the gas-phase reaction CHF3 → CHF2 + F by a collision-limit estimate on ωB97M(2)//PBE0-D3(BJ) with Lindemann falloff (remark: not checked against measurements) → log10(k_max / s⁻¹) at 300 °C in 100 Pa N2, with k_max an upper bound on the rate constant -32.8
8-formula-unit anatase TiO2 cell containing 1 substitutional Ba_Ti and 2 interstitial H_i, most stable of the configurations tested, unstressed, monoclinic Cm by r²SCAN+rVV10 (remark: not checked against measurements) → average length of the bonds to titanium 1.934 Å, shortest Ti–ligand distance 1.795 Å, Ti effective coordination number 5.6, maximum Ti displacement from the ideal position 0.36 Å, average length of the bonds to barium 2.608 Å, shortest Ba–ligand distance 2.561 Å
N at the Σ11 (113)[1-10] symmetric tilt grain boundary in bcc Mo, 1.01 solute atoms per nm² by DFT (PBEsol) (remark: the same calculation in r2SCAN missed its lab check) → most negative segregation energy among the sites, from the most stable site in bulk Mo (negative = attractive) -2.49 eV
polar orthorhombic (Pca21) ZrO2 with Lu on 6.25% of the cation sites and compensating vacancies on 1.56% of the O sites, stress-free, one quasi-random Zr30Lu2O63 cell by r²SCAN+rVV10 (remark: not checked against measurements) → unit-cell edge length a 5.274 Å, cell length b 5.071 Å, c-axis length 5.106 Å
gas-phase electron–SbCl2Br collision process yielding the SbClBr⁺ fragment ion, a neutral Cl atom and 2 free electrons by CCSD(T)//ωB97X-D3(BJ) (remark: not checked against measurements) → thermochemical threshold at 0 K 11.49 eV
alpha-Al2O3 in R-3c, W on Al's site by G0W0 from r²SCAN + r²SCAN relaxation energies (remark: spin-orbit coupling matters here, and is left out; less sure for a partly filled d or f shell; an unsure finite-size correction; the host's gap may be too narrow; not converged with the cell's size; not checked against measurements) → E(2+/3+) - E_VBM 2.95 eV
gas-phase dissociation AlMe2(nPr) → AlMe(nPr) + CH3 by B2GP-PLYP-D3(BJ)//ωB97X-D3(BJ) (remark: not checked against measurements) → D_0 3.46 eV
the reaction SiF3N(CH3)2* → SiF2N(CH3)2* + F* on Co/Si-terminated CoSi(100) by harmonic transition-state theory on r²SCAN+rVV10//rev-vdW-DF2 (remark: the same calculation in rev-vdW-DF2 missed its lab check on barriers; the slab's lower magnetic state isn't used) → log10 of the forward rate constant in s⁻¹ at 200 °C 3.9, log10 of the forward rate constant in s⁻¹ at 300 °C 5.3, log10 of the forward rate constant in s⁻¹ at 400 °C 6.2, log₁₀(k_−1/s⁻¹), reverse step, per site with θ = 1 for each reacting adsorbate, T = 300 °C -1.3, log10 γ at 300 °C, γ = reaction probability per gas-surface collision -4.0
wurtzite Ga0.75Sc0.25N with B on 8.33% of the cation sites, stress-free, one quasi-random Ga32Sc12B4N48 cell by r2SCAN meta-GGA (remark: the same calculation in r2SCAN+rVV10 missed its lab check) → in-plane optical dielectric constant (perpendicular to c) 5.66, ε_∞ parallel to c 5.83
multilayer WS2 with 5 layers in AbA–BcB–AbA–BcB–AbA registry, site order: bottom to top, uppercase = anion by r²SCAN+rVV10 (remark: not checked against measurements) → E_VBM(Γ) − E_vac (top side) -5.291 eV, fraction of the VBM probability density in layer 1 from the bottom 6 %, fraction of the VBM probability density in layer 2 from the bottom 27 %, fraction of the VBM probability density in layer 3 from the bottom 35 %, fraction of the VBM probability density in layer 4 from the bottom 27 %, fraction of the VBM probability density in layer 5 from the bottom 6 %
nickel monoaluminide (NiAl) in Pm-3m, Ni vacancy at the (112) antiphase boundary, R = 1/2[11-1] by RPBE on r²SCAN geometries (remark: not checked against measurements) → segregation energy at the site closest to the fault plane (negative = bound) 0.210 eV, segregation energy at the lowest-energy site near the fault (negative = bound) -0.141 eV
amorphous SiO2 with an OH coverage of 4.1 nm⁻², etch step (*O)3Si(OH) + HF(g) + MeOH(g) → (*O)3SiF + CH3OH(g) + H2O(g) (HF replacing OH, with MeOH as the proton's relay), initial d(Si–O) = 1.59, 1.61, 1.64, 1.65 Å at one Si site, 1.45 nm² supercell by transition-state theory on RPBE//r²SCAN+rVV10 (remark: r2SCAN+rVV10 missed its lab check on barriers; one patch of a glass that a learned potential made; one site of one small amorphous model; the products lie above the transition state; the surface is metastable, as it has a lower form) → log10 of the kinetic constant in s⁻¹ for the adsorbed molecule passing over the barrier at 25 °C -11.0, log10 of the kinetic constant in s⁻¹ for the adsorbed molecule passing over the barrier at 250 °C -1.2, log10 of the kinetic constant in s⁻¹ for the adsorbed molecule passing over the barrier at 600 °C 4.0
the reaction CH3N(C)CH3* + O* → CH3N(C)CH2* + OH* on W(110) by optB88-vdW//rev-vdW-DF2 (remark: not checked against measurements) → reaction energy relative to isolated adsorbed species, without coadsorbate interactions 0.95 eV
reduced-density amorphous InGaZnO4 (ρ = 5.53 g cm⁻³), O atom (bonded to 1 In and 2 Ga; 3.69 Å from the defect) at an O vacancy (charge +2; the missing O was bonded to 2 In and 1 Zn; nearest metals In at 2.2 Å, In at 2.4 Å, Zn at 2.6 Å, Zn at 3.7 Å and Zn at 3.7 Å) by r2SCAN meta-GGA (remark: such values missed their lab check; a learned potential made the glass) → oxygen-17 quadrupolar coupling C_Q 5.90 MHz, quadrupole asymmetry parameter η 0.25
gas-phase dissociative ionization e⁻ + Ta(NtBu)Cl → TaCl + NtBu⁺ (rearranged) + 2 e⁻ by B2GP-PLYP-D3(BJ)//ωB97X-D3(BJ) (remark: not checked against measurements; includes a large, rough spin-orbit shift; a ground state's spin is unsure; spin-contaminated) → thermochemical threshold at 0 K 12.30 eV
rutile-type TiO2 with 1 Ge substituted for Ti per 8 formula units, (110) epi layer, fully strained to IrO2, sp. gr. Cm, ideal rutile cell setting, a ≤ b by DFT (PBEsol) (remark: not checked against measurements; for one orientation of the dopants) → unit-cell edge length a 4.470 Å, unit-cell dimension b 4.470 Å, cell length c 3.154 Å, V_cell/Z 31.51 Å3, max. cell-angle deviation from 90° 0.2 °